With DFT (r2SCAN), we obtain for Cs$_{3}$Ir$_{2}$O$_{6}$ (R$\bar{3}$) an electric field gradient V$_{zz}$ at Cs of -14.0 ×10²¹ V/m², an EFG asymmetry (Cs) of 0.61, a magnitude of the Cs quadrupole coupling constant of 1.16 MHz and a highest Cs NQR frequency of 0.239 MHz.
With DFT (r2SCAN), we obtain for V$_{2}$WMo$_{5}$ (I4/mmm) a L* of 81, an a* of 1, a b* coordinate in CIELAB colour space of 1 and a C*$_{ab}$ of 1.
With r2SCAN+rVV10, we obtain for Tb6IrI10 (P-1) a bulk modulus divided by modulus of rigidity of 1.51, a longitudinal sound velocity of 2.54 km/s, a S-wave velocity V$_{S}$ of 1.50 km/s, a Debye-averaged speed of sound of 1.67 km/s, a Debye temperature of 149 K and a κ$_{min}$ of 0.28 W/(m K).
Calculations on CaPd$_{2}$Ga (P6$_{3}$/mmc) with DFT (r2SCAN) yield a 450 nm reflectance of 48 %, a 550 nm reflectance of 46 %, a 633 nm reflectance of 60 % and a 650 nm reflectance of 63 %.